Formula; Symmetry; Case; Method; Remark; Substitution energy [eV]
MoTaSiC3; P3m1; carbon-site nitrogen (next to 3 Mo and 1 Ta), 1 out of 12; PET-OMat-S (machine-learned potential); -; -1.4
CaRuO3; P6322; In substituting for Ca, 1 in 6; TPSS; doubtful: it includes the strain energy of another functional's geometry; 3.8